Computed values

Ag2GaS3 [Cc]
functional: LDA
DOS within ~0.4 eV of EF: 0.511 states/eV per atom

Ba2Ga3Si [P-6m2]
functional: PBEsol
DOS within ~0.4 eV of EF: 0.593 states/eV per atom

BaZn2AlGe [I4mm]
functional: r2SCAN+SOC
DOS within ~0.4 eV of EF: 0.307 states/eV per atom

SrLaSi3 [Cmcm]
functional: r2SCAN+SOC
DOS within ~0.4 eV of EF: 0.513 states/eV per atom

Ta2WMn [Fm-3m], Cr_W center, 12.5% Cr-doped
functional: r2SCAN
DOS within ~0.4 eV of EF: 0.639 states/eV per atom

Ca2Pt5P2 [P4/mmm]
functional: MGGAC
DOS within ~0.4 eV of EF: 0.305 states/eV per atom

CsCl-type NiAl, Ir_Al center, 1 of 16 replaced
functional: HSE06
DOS within ~0.4 eV of EF: 0.265 states/eV per atom

CoAg2Cu [P3m1]
functional: PBEsol
DOS within ~0.4 eV of EF: 0.595 states/eV per atom
spin polarisation of the electronic states near the Fermi level: -49.29 %
largest local magnetic moment (spin contribution): 1.798 Bohr magnetons

A15 Cr3Ir, Nb_Cr center, 1 of 24 replaced
functional: r2SCAN+rVV10
DOS within ~0.4 eV of EF: 1.286 states/eV per atom

ScHfPt [Pnma], V_Pt^{×} center, 24 atoms per supercell
functional: HSE06
DOS within ~0.4 eV of EF: 0.466 states/eV per atom

Sr2Ga3 [Cmcm], V_Sr^{×} center (7-fold site), 50 atoms per supercell
functional: HSE06
DOS within ~0.4 eV of EF: 0.483 states/eV per atom

TiTaPtAl3 [Amm2], Ni_Pt center, 1 of 6 replaced
functional: PBEsol
DOS within ~0.4 eV of EF: 0.497 states/eV per atom

BaRh2Zn [R3m], Rh_Zn^{×} center, 32 atoms per supercell
functional: PBEsol
DOS within ~0.4 eV of EF: 0.863 states/eV per atom

CoPd [P3m1]
functional: HISS
remark: doubtful: the cells may be in different spin or electronic states, so their differences needn't come from the stated change
DOS within ~0.4 eV of EF: 0.340 states/eV per atom
spin polarisation of the electronic states near the Fermi level: -36.74 %
largest local magnetic moment (spin contribution): 2.384 Bohr magnetons
lab value: CoPd (phase not stated): ordered moment 1.97 μB (for Co, neutron diffraction)

Sc10Ga3Bi3 [P-62m], neutral Sc-on-Bi antisite, 32-atom cell
functional: PBEsol
DOS within ~0.4 eV of EF: 0.960 states/eV per atom

CoGaGe [Pnma]
functional: r2SCAN
DOS within ~0.4 eV of EF: 0.553 states/eV per atom

SrCuO2 [P2_1/m]
functional: PBEsol
DOS within ~0.4 eV of EF: 0.176 states/eV per atom

Y2CoNi4Ge3 [P-4m2]
functional: BEEF-vdW
DOS within ~0.4 eV of EF: 0.805 states/eV per atom
spin polarisation of the electronic states near the Fermi level: -19.58 %
largest local magnetic moment (spin contribution): 1.655 Bohr magnetons

Nb6WAl [Pm-3], Cd_Al center, 1 of 4 replaced
functional: PBEsol
DOS within ~0.4 eV of EF: 0.850 states/eV per atom

TaRuSi [Pnma], V_Ta^{×} center, 24 atoms per supercell
functional: optPBE-vdW
DOS within ~0.4 eV of EF: 0.640 states/eV per atom

Ti2WAl [P4/mmm], V_Al^{×} center, 32 atoms per supercell
functional: HSE06
DOS within ~0.4 eV of EF: 0.527 states/eV per atom

Pt2S3 [R-3m]
functional: LDA
DOS within ~0.4 eV of EF: 0.252 states/eV per atom

tetragonal MnN
functional: PBEsol
DOS within ~0.4 eV of EF: 0.541 states/eV per atom
largest local magnetic moment (spin contribution): 2.764 Bohr magnetons
lab value: MnN (θ, tetragonally distorted rocksalt, I4/mmm): ordered moment 3.3 μB (for Mn, 298 K, neutron powder diffraction)

Nb6InS8 [P3]
functional: HSE06
DOS within ~0.4 eV of EF: 0.173 states/eV per atom
G_VRH: 68.33 GPa
isotropic Young's modulus in the Voigt–Reuss–Hill (VRH) scheme: 167.9 GPa
elastic modulus C11: 169.5 GPa
elastic modulus C12: 54.94 GPa
elastic modulus C13: 60.37 GPa

Sr3Zn8Ga3 [C2/m]
functional: PBEsol
DOS within ~0.4 eV of EF: 0.417 states/eV per atom

In4SSe2Te3 [Cm]
functional: r2SCAN+D3(BJ)
DOS within ~0.4 eV of EF: 0.099 states/eV per atom

IrGe4 [P3121], Ag substituting for Ir, 1 in 6
functional: PBEsol
DOS within ~0.4 eV of EF: 0.251 states/eV per atom

Hf3Zr5N8 [P3m1], Ta substituting for Zr (site 2 of 5), 6.67% Ta
functional: r2SCAN+SOC
DOS within ~0.4 eV of EF: 0.257 states/eV per atom

Mg3Pt12Ag [P4/mmm], V_Pt^{×} center (site 1 of 5), 32 atoms per supercell
functional: PBEsol
DOS within ~0.4 eV of EF: 0.779 states/eV per atom

ZrV4IrGa2 [I4/mmm]
functional: HSE06
DOS within ~0.4 eV of EF: 0.684 states/eV per atom

Zr4O [Pm-3m], V_O^{×} center, 40 atoms per supercell
functional: PBEsol
DOS within ~0.4 eV of EF: 0.891 states/eV per atom

δ-Sb2Te, Se_Te center (3-fold site), 8.33% Se-doped
functional: optPBE-vdW
remark: doubtful
DOS within ~0.4 eV of EF: 0.162 states/eV per atom